Calculated properties

Formula, Space group, System, Functional, Remark, Result, experiment
SbFeO2F2, No. 15, "substitutional germanium on the antimony site (Ge_Sb), site fraction 1/6", DFT (PBEsol), -, substitution energy 0.69 eV, -
palladium tetrafluoride, No. 109, "substitutional iridium on the palladium site (Ir_Pd), site fraction 1/8", SOGGA, -, calculated gap between filled and empty levels 0.020 eV, -
Pd2SeTe3, No. 4, -, HISS, -, calculated band gap 0.00 eV, -
RuCo2Al3, P4/mmm, "(110) surface, 8.2 Å film", DFT (PBEsol), -, density of states within about 0.2 eV of the Fermi level 0.877 states/eV per atom, -
Bi2TiO5, No. 36, -, HSE06 hybrid DFT, -, lattice constant a 16.08 Å; lattice constant b 5.636 Å; lattice constant c 5.660 Å, -
V2MoAu, -, "thin film exposing the (100) face, ~9 Å thick, indexed on the ordered crystal's axes, outermost Au replaced by Ag", r2SCAN meta-GGA, doubtful, net moment 0.35 μB per atom, -
Sr3CaAl4O10, P1, -, r2SCAN meta-GGA, -, volume 12.3 Å³ per atom, -
CaZnGe, P63/mmc, "neutral Zn-on-Ge antisite, 24-atom cell, from the pure elements", SevenNet-l3i5 (machine-learned potential), -, defect formation energy 0.89 eV, -
Ag2CuSnSe4 (100), No. 121, slab thickness = 11.4 Å, r2SCAN meta-GGA, -, mean distance to the nearest neighbour 2.484 Å; distance between the film's outermost nuclei 11.39 Å; shortest distance between two atoms 2.392 Å, -
GeS2, P42/nmc, "C substituting for S, 1 in 16", SCAN+rVV10, -, calculated widest gap near the Fermi level 0.751 eV; calculated gap between filled and empty levels 0.751 eV, undoped GeS2 (phase not stated): band gap = 3.4 eV
Ag4Te11SI4, P1, middle pair, AM05, doubtful: it includes the strain energy of another functional's geometry, interaction energy of the pair (negative for attraction) -0.011 eV, -
SnGeBi2Se5 (010), No. 8, slab thickness = 5.8 Å, r2SCAN meta-GGA, -, ionization potential 4.91 eV, -
Pt3AgCu4, Pmm2, -, DFT (PBEsol), -, energy of formation -0.06 eV per atom, -
Sc4FeAl3 (110), No. 123, slab thickness = 6.8 Å, DFT (PBEsol), -, density of states within about 0.2 eV of the Fermi level 1.053 states/eV per atom, -
V7Pt, No. 139, -, MEAM (force field), -, elastic constant C44 64.00 GPa; Poisson's ratio (Hill average) 0.339; longitudinal speed of sound in a polycrystal 5.594 km/s; transverse speed of sound in a polycrystal 2.758 km/s; elastic Debye temperature 382.1 K, -
Mo2Se3Te, Pm, "neutral Mo vacancy (next to 2 Mo, 5 Se and 1 Te), 24-atom cell", rVV10, -, density of states within about 0.4 eV of the Fermi level 0.315 states/eV per atom, -
Rb2NaNbOF5, No. 107, "neutral vacancy on the rubidium sublattice (V_Rb), 30-atom host supercell", HSEsol, "doubtful: the average over energy may be far from the value at the Fermi level itself, and can even change the other way", density of states within about 0.4 eV of the Fermi level 0.285 states/eV per atom, -
GaAlBAs3, Cm, "neutral As vacancy (site 2 of 3), 36-atom cell", r2SCAN meta-GGA, doubtful: the result may have an error that comes from the set-up or the analysis, mean outward shift of the defect site's first shell of neighbours 0.369 Å, -
CsRbTe, No. 216, "neutral vacancy on the tellurium sublattice (V_Te), 24-atom host supercell", r2SCAN0, -, calculated widest gap near the Fermi level 1.844 eV; calculated gap between filled and empty levels 1.537 eV, -
BeCd3S4 (100), No. 121, slab thickness = 11.2 Å, DFT (PBEsol), -, ionization potential 6.17 eV, -
TaNb2Ag6, No. 166, -, DFT-LDA, -, density of states within about 0.4 eV of the Fermi level 0.424 states/eV per atom, -
AlNbC2 (11-20), No. 166, slab thickness = 9.3 Å, DFT-LDA, -, density of states within about 0.2 eV of the Fermi level 0.293 states/eV per atom, -
MgMnSi (100), No. 129, slab thickness = 3.8 Å, PBEsol+SOC, -, surface energy 1.70 J/m², -
MgCd6SeTe6, No. 160, "neutral vacancy on the tellurium sublattice (V_Te) (site 5 of 6), 42-atom host supercell", optB86b-vdW, -, calculated widest gap near the Fermi level 0.703 eV; calculated gap between filled and empty levels 0.703 eV, -